{"compound": "(101) surface of α-cristobalite SiO2 with 4.9 Q³ silanols/nm²", "system": "band of the Si-O stretch of OH bonded to Hf and Si (mixed with the bend of OH bonded to Si; motion of the slab's own bonds; one mode per cell) at the reacting site after the step O-HfCl3* + Me2NNH2 → O-HfCl2(NHNMe2)* + HCl (earlier: HfCl4 binds at O-H and loses Cl as HCl), lateral cell size 1.6 nm²", "method": "GGA-PBEsol", "remark": "such values missed their lab check in r2SCAN+rVV10; the product may have lower forms", "vibrational frequency in the harmonic approximation [cm^-1]": 823}
{"compound": "2×1-reconstructed (100) face of silicon with each row consisting of identically oriented OH–Si–Si–H dimers", "system": "band of the Si-O stretch of O bonded to Hf and Si (mixed with the symmetric Hf-O stretch of O bonded to Hf and Si; the higher in wavenumber of 2 such; one mode per cell) at the reacting site after the step O-H* + O-HfCl3* → (O)2HfCl2* + HCl (earlier: HfCl4 binds at O-H and loses Cl as HCl), lateral cell size 1.2 nm²", "method": "rev-vdW-DF2", "remark": "the product may have lower forms", "vibrational frequency in the harmonic approximation [cm^-1]": 907}
{"compound": "β-Si3N4(0001) with NH2 and NH coverages of 6.0 and 6.0 nm⁻²", "system": "band of the antisymmetric N-H stretch of weakly hydrogen-bonded NH2 bonded to Si (7 modes per cell) at the reacting site before the step N-H* + HfI4 → N-HfI3* + HI, lateral cell size 1.5 nm²", "method": "GGA-PBEsol", "remark": "such values missed their lab check in r2SCAN+rVV10", "mean harmonic wavenumber weighted by IR intensity [cm^-1]": 3509}
{"compound": "hydroxylated α-Al2O3(0001) surface with 15.3 bridging OH groups per nm²", "system": "band of the antisymmetric Ru-C stretch of C bonded to O and Ru (mixed with the skeletal bend at Ru bonded to six C and O; rock of CH3 bonded to C; the lower in wavenumber of 2 such; one mode per cell) at the reacting site after the step Ru(dmbd)(CO)3 → Ru(dmbd)(CO)2* + CO (dmbd = 2,3-dimethylbutadiene), lateral cell size 1.4 nm²", "method": "r²SCAN+rVV10", "remark": "such values missed their lab check in r2SCAN+rVV10; the product may have lower forms", "vibrational frequency in the harmonic approximation [cm^-1]": 465}
{"compound": "o-hafnium oxide", "space_group": "Pca2_1, #29", "system": "magnesium-for-hafnium substitution complexed with a silicon-for-hafnium substitution, charge -2, C1 symmetry, local vibrational mode: the 2nd highest of 2, mainly a stretch of O-Si", "method": "HSE06 at r²SCAN's lattice", "remark": "its lab check passed, but had no case like this; the structure may be metastable in r2SCAN; may lie within the host's longitudinal optical band", "vibrational frequency in the harmonic approximation [cm^-1]": 806}
{"compound": "saturated GaN(10-10) with one Ga–NH2 bond per topmost Ga and one N–H bond per topmost N", "system": "band of the scissor of NH2 bonded to Ga (4 modes per cell) at the reacting site before the step N-H* + HfCl4 → N-HfCl3* + HCl, lateral cell size 1.0 nm²", "method": "GGA-PBEsol", "mean harmonic wavenumber weighted by IR intensity [cm^-1]": 1494}
{"compound": "bare Ru(0001)", "system": "band of the antisymmetric W-F stretch of F bonded to Ru and W (the lower in wavenumber of 2 such; one mode per cell) at the reacting site after the step WF6 → WF5* + F*, 1.0 nm² cell", "method": "GGA-PBEsol", "remark": "such values missed their lab check in r2SCAN+rVV10; the product may have lower forms", "vibrational frequency in the harmonic approximation [cm^-1]": 402}
{"compound": "Mo(110) (clean)", "system": "band of the bend of CH bonded to two C and O (the higher in wavenumber of 2 such; one mode per cell) at the reacting site after the step AlMe2(OiPr) → AlMe(OiPr)* + Me*, lateral cell size 1.1 nm²", "method": "rev-vdW-DF2", "remark": "such values missed their lab check in r2SCAN+rVV10; the product may have lower forms", "vibrational frequency in the harmonic approximation [cm^-1]": 1301}
{"compound": "zinc-blende GaP", "space_group": "F-43m", "system": "N on P's site next to S on P's site, charge +1, Cs symmetry, local vibrational mode: the highest of 3", "method": "PBEsol at r²SCAN's lattice", "harmonic vibrational frequency (64-site supercell, single k-point) [cm^-1]": 491}
{"compound": "amorphous InGaZnO4 with 6.9 OH per nm²", "system": "band of the O-H stretch of hydrogen-bonded OH bonded to two Zn (one mode per cell) at the reacting site after the step O-H* + O-WF5* → (O)2WF4* + HF (earlier: WF6 binds at O-H and loses F as HF), 1.2 nm² cell", "method": "r²SCAN+rVV10", "remark": "such values missed their lab check in r2SCAN+rVV10; one small patch, and a learned potential made the glass; the product may have lower forms", "vibrational frequency in the harmonic approximation [cm^-1]": 3620, "harmonic wavenumber after deuteration (H → D) [cm^-1]": 2637}